Simulation summary

* Ge3Hf3N8 (R3, #146): vdW-DF2 hole mass (harmonic mean over directions) 1.384 m_e
* PbSn (Pm-3m, #221): r2SCAN density 9.309 g/cm³, mean distance to the nearest neighbour 3.355 Å, lattice constant a 3.874 Å, shortest distance from Pb to another atom 3.355 Å
* HfTi3Si8 (Amm2), -1% biaxial strain in the (100) plane: PBEsol volume 14.3 Å³/atom
* rock-salt YSe (Fm-3m): LAK calculated band gap 0.00 eV; vs expt.: band gap 0 eV (a metal, no gap)